| crystal | space group | theory | result |
|---|---|---|---|
| Hf2ZrPd4Si4 | Immm | r²SCAN | states at the Fermi level per eV per atom of its element (Hf 5d) 0.26; states at the Fermi level per eV per atom of its element (Zr 4d) 0.25; states at the Fermi level per eV per atom of its element (Pd 4d) 0.10; states at the Fermi level per eV per atom of its element (Si 3p) 0.10 |
| La2Pd6B | P-3m1 | r²SCAN | colour CIELAB (L*) 76; colour CIELAB (a*) -4; colour CIELAB (b*) 4; colour CIELAB (C*) 5 |
| BaSr2CdO4 | Cmcm | r²SCAN | energy above hull 65 meV/atom; cohesive energy 4.71 eV/atom; density 5.69 g/cm³ |
| Ce3Ni2B2N3 | I4/mmm | r²SCAN | site moments (Ni) 0.06 μB |
| CrNi14Pt | P4/mmm | r²SCAN | electrons per atom (filled shells, Cr 3d) 5.2; band centre from the Fermi level (filled shells, Cr 3d) -1.77 eV; electrons per atom (filled shells, Ni 3d) 8.8; band centre from the Fermi level (filled shells, Ni 3d) -2.29 eV; electrons per atom (filled shells, Pt 5d) 9.0; band centre from the Fermi level (filled shells, Pt 5d) -4.27 eV |
| Au8GeSb2 | C2/m | HSE | calculated band gap 0.0 eV |
| LiAg2MnCl6 | P1 | r2SCAN+U | electron density of states mass 6.0 m_e; effective density of conduction states at 300 K 3.7e+20 per cm³; distance to the next conduction band of its spin 3.83 eV; distance to the conduction bottom of the other spin 3.56 eV; hole mass 4.4 m_e; hole density of states mass 6.1 m_e |
| Ni5Ga2Sn | I4/mmm | r²SCAN | electrons per atom (filled shells, Sn 5s) 1.4; band centre from the Fermi level (filled shells, Sn 5s) -8.63 eV; electrons per atom (filled shells, Sn 5p) 2.9; band centre from the Fermi level (filled shells, Sn 5p) -4.50 eV |